First-principles data

I₈BrCl₃ [P1]; HSE06+D3(BJ); formation energy from the elements -0.43 eV/atom
Mo3SnS7Se [P3m1]; vdW-DF-cx; formation energy from the elements -0.80 eV/atom
Mo₆Ta₂Ti [P3̄1m]; LAK; formation energy from the elements -0.11 eV/atom
CdAgCsSe₂ [Cmme]; DFT-PBEsol; formation energy from the elements -0.67 eV/atom
LaCoP [I41md]; PET-OMat-S (machine-learned potential); formation energy from the elements -1.01 eV/atom
ZrVS₃Te [P3m1]; rVV10; formation energy from the elements -1.15 eV/atom
NaGaSi [P63/mmc]; DFT-HSE06; formation energy from the elements -0.08 eV/atom
MgCu2SnSeTe3 [Cm]; DFT-r2SCAN; formation energy from the elements -0.43 eV/atom
HgZnCd2SSe3 [Cm]; DFT-PBEsol; formation energy from the elements -0.51 eV/atom
zinc-blende BP [F4̄3m]; RPA@r2SCAN; formation energy from the elements -0.52 eV/atom [measured: formation enthalpy -27.6 kcal/mol (cubic, 298 K)]
Ag₄Ni₄Ge [I4/mmm]; optB88-vdW (remark: doubtful: it includes the strain energy of another functional's geometry); formation energy from the elements 0.20 eV/atom
Cu₆Pt₃Ni₂Co [C2/m]; SevenNet-0 (machine-learned potential); formation energy from the elements -0.02 eV/atom